First-principles data

Calculations on a Ga atom (bonded to 4 O; 3.71 Å from the defect) at interstitial H (charge +1; as a hydroxyl; nearest metals Zn at 2.6 Å, In at 2.7 Å, In at 2.8 Å, Ga at 3.2 Å and Ga at 3.2 Å) in low-density amorphous structure of InGaZnO₄ at 5.53 grams per cubic centimetre with LAK on r2SCAN geometries (remark: such values missed their lab check; a learned potential made the glass; includes a lasting rearrangement of the glass) yield a quadrupole coupling C_Q of ⁷¹Ga of 14.7 MHz.